Calculated properties

compound	case	theory	remark	activation barrier with respect to the separately adsorbed reactants [eV]
surface reaction between Al(CH3)2* and MoF5* giving Al(CH3)2F* and MoF4* on molybdenum (110)	-	RPBE//rev-vdW-DF2	only an estimate, as no saddle converged	0.23
reaction Ru(dmbd)(CO)3* + O* → Ru(CH3C(CH)C(CH2)CH3)(CO)3* + OH* on Ru(10-15)	dmbd: 2,3-dimethylbutadiene	RPBE//rev-vdW-DF2	only an estimate, as no saddle converged	1.96